Calculated properties

SnPb3 (Pm-3m) by LAK => N(E) within ~0.4 eV of E_F 0.509 states/eV per atom, Voigt–Reuss–Hill shear modulus 8.77 GPa, E_VRH 24.17 GPa, ν_VRH 0.378, v_L (polycrystal) 2.219 km/s
tetragonal ordered Mg2.5Cd0.5Zn2Sn (I4/mmm, tetragonal), (001)-plane biaxial strain: +0.8% by r2SCAN+D3(BJ) => N(E) within ~0.4 eV of E_F 0.317 states/eV per atom, strain energy -0.018 meV/atom, half-trace of the in-plane stress tensor (compression negative) 0.379 GPa
Cu2HgSnSeSTe2 (P1) by mBEEF => N(E) within ~0.4 eV of E_F 0.123 states/eV per atom
cubic NbTi3N (Pm-3m, cubic) by r2SCAN => N(E) within ~0.4 eV of E_F 0.605 states/eV per atom
cubic Sn3Rh4Nb4Sb (P-43m, cubic), +1% (111) biaxial strain, out-of-plane dimension fixed by r2SCAN => N(E) within ~0.4 eV of E_F 0.908 states/eV per atom, strain energy 4.610 meV/atom, half-trace of the in-plane stress tensor (compression negative) 3.641 GPa
tetragonal ordered Zr0.5Ti0.5TaNb2Ge2 (I4mm, tetragonal) by HSE06 => N(E) within ~0.4 eV of E_F 0.319 states/eV per atom, enthalpy of mixing ΔH_mix from the P4mm end members TiTaNb2Ge2 and ZrTaNb2Ge2 6.667 meV/atom
cubic ordered Y3Sn0.5Si0.5C (Fm-3m, cubic) by LDA => N(E) within ~0.4 eV of E_F 0.393 states/eV per atom
cubic Y3MgO (Pm-3m, cubic) by HISS => N(E) within ~0.4 eV of E_F 0.437 states/eV per atom, Voigt–Reuss–Hill shear modulus 55.65 GPa, E_VRH 134.1 GPa, largest normal-mode wavenumber at the simulation cell's Brillouin-zone center 355.5 cm-1, ν_VRH 0.205, v_L (polycrystal) 5.761 km/s
tetragonal AuCuY10 (I4/mmm, tetragonal) by r2SCAN => N(E) within ~0.4 eV of E_F 1.400 states/eV per atom
monoclinic Fe2MgO3 (C2/m, monoclinic) by PBEsol (remark: not the ground state) => N(E) within ~0.4 eV of E_F 0.585 states/eV per atom, maximum site-projected spin moment 3.311 μ_B
tetragonal GaNiRuMn (I-4m2, tetragonal) by optB88-vdW => N(E) within ~0.4 eV of E_F 0.710 states/eV per atom, electron spin polarization in an energy window around E_F 52.16 %, maximum site-projected spin moment 3.141 μ_B
orthorhombic Ga4Zn2InMgBa2 (C222, orthorhombic) by PBEsol+D3(BJ) => N(E) within ~0.4 eV of E_F 0.384 states/eV per atom
rhombohedral Hg7Se5Te2 (R-3m, rhombohedral) by r2SCAN+rVV10 (remark: doubtful) => N(E) within ~0.4 eV of E_F 0.385 states/eV per atom
tetragonal ZnNiLa2C (P4/mmm, tetragonal) by PBEsol => N(E) within ~0.4 eV of E_F 0.813 states/eV per atom
tetragonal RuFeSi2 (P4/mmm, tetragonal) by r2SCAN+rVV10 (remark: doubtful: the average over energy may be far from the value at the Fermi level itself, and can even change the other way) => N(E) within ~0.4 eV of E_F 0.222 states/eV per atom
trigonal Sn2In7 (P-31m, trigonal) by HSE06 => N(E) within ~0.4 eV of E_F 0.408 states/eV per atom
tetragonal Zn2RhLa3 (P4/mmm, tetragonal) by r2SCAN => N(E) within ~0.4 eV of E_F 0.809 states/eV per atom, largest normal-mode wavenumber at the simulation cell's Brillouin-zone center 128.3 cm-1
tetragonal Ni4Ru2PtIrSi4 (I4mm, tetragonal) by vdW-DF-C09 => N(E) within ~0.4 eV of E_F 0.846 states/eV per atom, maximum site-projected spin moment 0.000 μ_B
tetragonal KF2 (I4/mmm, tetragonal) by PBEsol+D3 (remark: doubtful: the average over energy may be far from the value at the Fermi level itself, and can even change the other way) => N(E) within ~0.4 eV of E_F 0.902 states/eV per atom
L10 PtZn, cell parameters taken from MnPt by r2SCAN => N(E) within ~0.4 eV of E_F 0.239 states/eV per atom, largest normal-mode wavenumber at the simulation cell's Brillouin-zone center 171.7 cm-1
tetragonal Y8Si5C (I-4, tetragonal) by r2SCAN+SOC => N(E) within ~0.4 eV of E_F 0.340 states/eV per atom
cubic Co3Cr (Pm-3m, cubic), cell parameters taken from CrPd3 by OFR2 => N(E) within ~0.4 eV of E_F 1.134 states/eV per atom, electron spin polarization in an energy window around E_F -25.28 %, maximum site-projected spin moment 3.417 μ_B
tetragonal Sc3SiO (P4/mbm, tetragonal) by PBEsol => N(E) within ~0.4 eV of E_F 0.637 states/eV per atom, Voigt–Reuss–Hill shear modulus 68.73 GPa, E_VRH 173.2 GPa, elastic stiffness c11 236.0 GPa, elastic stiffness c12 63.64 GPa, elastic stiffness c13 73.58 GPa
monoclinic NiIrCo3 (Cm, monoclinic) by r2SCAN+rVV10 => N(E) within ~0.4 eV of E_F 0.871 states/eV per atom, electron spin polarization in an energy window around E_F -59.12 %, maximum site-projected spin moment 2.028 μ_B